Simulation summary

According to r²SCAN, C3Fe3Sc2V4 in C2/c has a mean Bader basin volume (Sc) of 10.2 Å³, a mean Bader basin volume (V) of 9.8 Å³, a mean Bader basin volume (Fe) of 17.3 Å³ and a mean Bader basin volume (C) of 11.8 Å³.
At the r²SCAN+rVV10 shifted to the HSE06 gap level, PSi in R3m shows a refractive index at long wavelengths of 3.00, an electronic permittivity of 8.99, a refractive index at 589 nm of 3.28, a birefringence at long wavelengths of 0.231, a birefringence at 589 nm of 0.248 and an onset of direct absorption at 1 per μm of 2.69 eV.